DFT results

CrCs2Te2 in Ibam, No. 72 by r2SCAN meta-GGA => crystal density 4.30 g/cm3, formation energy with respect to competing phases -8 meV/atom, energy of cohesion 2.81 eV per atom